First-principles data

crystal; case; functional; remark; result
reaction Ru(Me-amd)(CO)* → Ru(Me-amd)* + CO* on Ru(10-11); Me-amd: N,N'-dimethylacetamidinate; harmonic transition-state theory on rev-vdW-DF2; "this method missed its lab check on barriers; close to its periodic image, so may depend on the cell's size"; "log10 of the forward rate constant in s⁻¹ at 200 °C 8.1; log10 of the forward rate constant in s⁻¹ at 300 °C 9.0; log10 of the forward rate constant in s⁻¹ at 400 °C 9.7"
MoBr₄_ads + BH₂_ads → MoBr₃_ads + BH₂Br_ads over Mo(110); -; harmonic transition-state theory on r2SCAN+rVV10//rev-vdW-DF2; "the same calculation in rev-vdW-DF2 missed its lab check on barriers; only an estimate, as no saddle converged; a reactant or product has no intact minimum; further bonds break past the saddle"; "log10 of the forward reaction rate per site in s⁻¹ at unit coverages and 200 °C 3.0; log10 of the forward reaction rate per site in s⁻¹ at unit coverages and 300 °C 4.5; log10 of the forward reaction rate per site in s⁻¹ at unit coverages and 400 °C 5.6"
splitting of cyclo[CH(O)CH₂CH₂CHCHCH₂CH₂CH] into cycloocta-1,5-diene and atomic oxygen on iridium (211) (all species adsorbed); cod: 1,5-cyclooctadiene; harmonic transition-state theory on optB88-vdW//rev-vdW-DF2; the same calculation in rev-vdW-DF2 missed its lab check on barriers; "log10 of the forward rate constant in s⁻¹ at 200 °C 3.8; log10 of the forward rate constant in s⁻¹ at 300 °C 5.6; log10 of the forward rate constant in s⁻¹ at 400 °C 6.8; log10 k_b (s⁻¹ per site, unit coverages) at 300 °C -3.5"